Y3CeLi4Se8 in R-3m by r²SCAN -> energy above hull 4 meV/atom, cohesive energy 4.63 eV/atom, density 4.66 g/cm³
PtLi2I6 in R-3 by r²SCAN+rVV10 -> electron mass (in the ab plane) 1.4 m_e, electron mass (along c) 1.5 m_e
HfPuSr2N4 in P2/m by r²SCAN -> formation energy -1.44 eV/atom
BaSiAs2 in I-42d by r²SCAN+rVV10 -> nearest neighbours (Si–As) 2.36 Å, nearest neighbours (Ba–As) 3.30 Å
FeH6P3O6 in R-3 by r²SCAN+rVV10 -> shear modulus 19.6 GPa, Young's modulus 46.5 GPa, Poisson ratio 0.19, density 2.57 g/cm³, hydrostatic bulk modulus 18.9 GPa, universal anisotropy index 2.8
GeH2At2 in C2/m by r²SCAN shifted to the HSE06 gap with spin–orbit coupling -> refractive index at 589 nm (along c) 2.90, refractive index at 589 nm (along a) 4.63, refractive index at 589 nm (along b) 4.64
GeSb4Te4 in P-3m1 by r²SCAN+rVV10 -> plasmonic quality −ε1/ε2 at 633 nm 0.37, sunlight absorbed by an opaque piece 29 %, daylight through a 10 nm film 8 %, width of hyperbolic range 0.00 eV, mean interband ε2 from 800 to 2500 nm 49
ZrY3Sb4 in Cmmm by r²SCAN+rVV10 -> wavelength (dip in reflectance) 460 nm, reflectance (dip in reflectance) 38 %